Formula & Case & Theory & Remark & ¹⁷O quadrupole coupling constant (C_Q) [MHz] \\
\hline
non-crystalline InGaZnO4 formed by cooling at 3 kelvin per picosecond & O atom (bonded to 2 Ga and 1 Zn at 1.83 to 1.93 Å), quenched sample no. 7, free of defects & LAK on r2SCAN geometries & such values missed their lab check; a learned potential made the glass & 5.54 \\